Simulation summary

| formula | functional | remark | result |
|---|---|---|---|
| amorphous Te-Ge-S (21 at.% Ge and 14 at.% S, balance Te) | r²SCAN with HSE06's shift | a learned potential made the glass | refractive index at 1550 nm 3.950 |
| amorphous (Hf0.59Zr0.41)O2 | r²SCAN+rVV10 | a learned potential made the glass; this method failed its lab check; its conductivities tend to be low | Allen-Feldman thermal conductivity (100 K) 0.425 W/(m K); Allen-Feldman thermal conductivity (150 K) 0.600 W/(m K); Allen-Feldman thermal conductivity (200 K) 0.733 W/(m K); Allen-Feldman thermal conductivity (250 K) 0.828 W/(m K); Allen-Feldman thermal conductivity (400 K) 0.981 W/(m K); Allen-Feldman thermal conductivity (500 K) 1.03 W/(m K) |